First-principles data

zinc-blende CdS (F-43m) by evGW0@r2SCAN => calculated VBM–CBM gap 2.12 eV; vs experimental value: band gap = 2.42 eV (sphalerite, 298 K)